| crystal | system | method | remark | result |
|---|---|---|---|---|
| H_O (one H in an O vacancy) in amorphous In₂O₃, modelled in 150-atom cells | mean over sites | r²SCAN | a learned potential made the glass; not checked against measurements; leaves out levels buried in the valence band, so may be too shallow; some of its traps are shallow in r2SCAN, and may ionise in a larger cell | ε_def − E_CBM (occupied Kohn-Sham level), q = -1 0.10 eV |
| an O vacancy in amorphous In-Si-Zn oxide (In:Si:Zn = 3:1:2) | mean over sites | DD-PBE0 | a learned potential made the glass; leaves out levels buried in the valence band, so may be too shallow; some of its traps are shallow in r2SCAN, and may ionise in a larger cell | ε_def − E_CBM (occupied Kohn-Sham level), q = 0 -2.12 eV |
| V_O+H complex in a-InLaO with In:La = 5:1 | mean over sites | HISS | a learned potential made the glass; not checked against measurements; leaves out levels buried in the valence band, so may be too shallow; some of its traps are shallow in r2SCAN, and may ionise in a larger cell | ε_def − E_CBM (occupied Kohn-Sham level), q = -1 -1.37 eV |
| interstitial H in amorphous Sn-Zn oxide (Sn:Zn = 2:1) | mean over sites | DD-PBE0 | a learned potential made the glass; not checked against measurements; leaves out levels buried in the valence band, so may be too shallow; some of its traps are shallow in r2SCAN, and may ionise in a larger cell | EKS − E_CBM of the filled defect level, charge -1, hydroxyl plus two trapped electrons -1.68 eV |
| oxygen vacancy (V_O) in amorphous indium tin oxide with In:Sn = 9:1 | mean over sites | DD-PBE0 | a learned potential made the glass; leaves out levels buried in the valence band, so may be too shallow; some of its traps are shallow in r2SCAN, and may ionise in a larger cell | ε_def − E_CBM (occupied Kohn-Sham level), q = 0 -1.23 eV |